DFT results

At the r2SCAN meta-GGA level, Ba5P in C2/m shows a mean Bader basin volume V_Bader of Ba of 55.2 Å³ and a mean Bader basin volume V_Bader of P of 42.0 Å³. At the r2SCAN+U level, RbNaCoO3 in C2/c shows a CBM effective mass of 2.10 mₑ. At the r2SCAN meta-GGA level, Y5MgAl4 in P4/mmm (remark: metallic, and in good metals electrons carry most of the heat) shows a B/G of 1.62, a longitudinal wave velocity of 5.29 km/s, a shear-wave speed cs of 3.08 km/s, an average sound velocity of 3.41 km/s, a Debye characteristic temperature of 352 K and a minimum phonon thermal conductivity of 0.76 W/(m K). At the r2SCAN meta-GGA level, MgPtZn3 in Cmcm shows a 400–700 nm absorption cross section per volume of a sphere in water in the small-particle limit of 18 μm²/μm³ and a 700–1350 nm absorption cross section per volume of a sphere in water in the small-particle limit of 3.2 μm²/μm³.